Calculated properties

NiRhAl2 (P4/mmm)
functional: SevenNet-0 (machine-learned potential)
bulk modulus B$_0$: 178 GPa

BaCaPd$_4$P$_4$ (I4/mmm, No. 139)
functional: PET-OMAD-S (machine-learned potential)
bulk modulus B$_0$: 107 GPa

cubic SrSnO$_3$
functional: rigid-ion Morse (force field)
bulk modulus B$_0$: 155 GPa

LiPt$_6$Cd (P4/mmm, No. 123)
functional: PET-OMAD-S (machine-learned potential)
bulk modulus B$_0$: 202 GPa

Mg2Pb (Fm-3m)
functional: WC
bulk modulus B$_0$: 40 GPa
expt.: bulk modulus = 38.6 GPa

TaAs (I41md)
functional: DFT-PBE
bulk modulus B$_0$: 179 GPa

Mo$_2$RuCuAl$_8$ (Pmm2, No. 25)
functional: PET-OMAD-S (machine-learned potential)
bulk modulus B$_0$: 110 GPa

CoRuNiSi$_6$ (P3m1, No. 156)
functional: MACE-MPA-0 (machine-learned potential)
bulk modulus B$_0$: 168 GPa